Simulation summary

amorphous Hf0.6Al0.4O1.8/AlGaAs2 insulator-semiconductor interface; dielectric-dependent PBE0 (remark: a learned potential made the glass; this method failed its lab check); theoretical gate dielectric bandgap 6.581 eV